DFT results

[DFT (r2SCAN)] (10-10)-oriented hexagonal MoN2Zn surface in #186, MoN2Zn-terminated, with MoN2Zn beneath: direction-averaged surface stress (tensile positive) = 2.8 N/m
[hybrid DFT (HSE06)] orthorhombic F3NbO in #63, S replacing F, at (x, y, z) = (0.22, 0.29, 0.25), Wyckoff 8g (remark: further charges may be stable): charge-state transition level (+1/+3) referenced to the VBM = 3.13 eV, charge-state transition level (+1/+3) under the CBM = 0.91 eV, charge-state transition level (−1/+1) referenced to the VBM = 3.23 eV, charge-state transition level (−1/+1) under the CBM = 0.82 eV
[r²SCAN with HSE06 band edges] rhombohedral BiO3Sc in #161, F replacing O: luminescence band width at 300 K for capture of a hole by the defect with charge 0 = 0.71 eV
[r²SCAN+rVV10] orthorhombic AsS in #60: layer-to-layer distance in the crystal = 5.17 angstrom, shortest interlayer contact = 3.34 angstrom